Crystal & Case & Theory & Smallest bonded Ga–As distance [angstrom] & Longest Ga–As bond [angstrom] & Ga–N(ads) bond length [angstrom] \\
\hline
clean GaAs(110) slab & surface Ga atom (bonded to 3 As, and to N of the adsorbate; 0.2 Å below the adsorbate-free surface's top heavy atom) beside intact adsorbed SiH(NMe2)3, coverage 0.74 per nm² & r2SCAN+rVV10 & 2.44 & 2.53 & 2.14 \\